First-principles data

HSEsol gives Pb substituting for V in A15 V3Ir in Pm-3n (1 in 24) a DOS within ~0.4 eV of EF of 0.447 states/eV per atom.
r2SCAN predicts that a zirconium substitutional on hafnium (next to 2 Au, 6 Hf and 5 Zn) in Zn₃AuHf₄ in Pmm2, orthorhombic (1/16 substitution) has a DOS within ~0.4 eV of EF of 0.790 states/eV per atom.
HSE06 gives L12 Pd₃V (remark: doubtful: the cells may be in different spin or electronic states, so their differences needn't come from the stated change) a DOS within ~0.4 eV of EF of 0.767 states/eV per atom and a spin polarization P close to the Fermi level of 35.80 %.
r2SCAN gives a silver substitutional on silicon in Heusler Fe₂MnSi (1/8 substitution) a DOS within ~0.4 eV of EF of 0.906 states/eV per atom, a spin polarization P close to the Fermi level of -31.57 %, a net spin magnetic moment per cell of 51.52 Bohr magnetons and a max. atomic spin moment ms of 2.718 Bohr magnetons.
OFR2 predicts that PtIrTiMg in I4̄m2, tetragonal (remark: doubtful: the average over energy may be far from the value at the Fermi level itself, and can even change the other way) has a DOS within ~0.4 eV of EF of 0.355 states/eV per atom.
HSE06 predicts that TiMo3STe7 in Pm has a DOS within ~0.4 eV of EF of 0.338 states/eV per atom.
optB88-vdW predicts that a zirconium substitutional on tantalum in Pd₂RuTa in P4/mmm, tetragonal (1/8 substitution) has a DOS within ~0.4 eV of EF of 0.705 states/eV per atom.
revTPSS predicts that neutral antisite silicon on the tantalum sublattice (9-fold site) in Ta₂Si in Pnma, orthorhombic (supercell of 24 atoms) has a DOS within ~0.4 eV of EF of 0.372 states/eV per atom.
r2SCAN gives a neutral Nb vacancy in NbRuCoNi in Pmmm (32-atom cell) a DOS within ~0.4 eV of EF of 0.742 states/eV per atom, a spin polarization P close to the Fermi level of -31.67 %, a net spin magnetic moment per cell of 14.98 Bohr magnetons and a max. atomic spin moment ms of 1.568 Bohr magnetons.
r2SCAN predicts that the neutral copper vacancy in Ga₉Cu₂Y₃ in C2/m, monoclinic (supercell of 28 atoms) has a DOS within ~0.4 eV of EF of 0.334 states/eV per atom.
r2SCAN predicts that Fe substituting for Co in YCo3Cu2 in P6/mmm (1 in 18) has a DOS within ~0.4 eV of EF of 0.663 states/eV per atom, a spin polarization P close to the Fermi level of -44.16 %, a net spin magnetic moment per cell of 26.88 Bohr magnetons and a max. atomic spin moment ms of 2.915 Bohr magnetons.
HSE06 predicts that Mg substituting for Zn (site 1 of 3) in TiNi3Zn2 in P-3m1 (1 in 12) has a DOS within ~0.4 eV of EF of 0.506 states/eV per atom.
LDA gives neutral antisite yttrium on the antimony sublattice in Ga₂YSb in P4/mmm, tetragonal (supercell of 32 atoms) a DOS within ~0.4 eV of EF of 0.449 states/eV per atom.
r2SCAN gives neutral antisite silicon on the platinum sublattice (site 1 of 2) in Pt₄HfScSi₂ in Amm2, orthorhombic (supercell of 32 atoms) a DOS within ~0.4 eV of EF of 0.337 states/eV per atom.
r²SCAN+rVV10 predicts that Y2Ni4AlGe3 in P-4m2 has a DOS within ~0.4 eV of EF of 0.573 states/eV per atom.
LAK predicts that Ta₂PbBaO₆ in P4/mmm, tetragonal has a DOS within ~0.4 eV of EF of 0.355 states/eV per atom.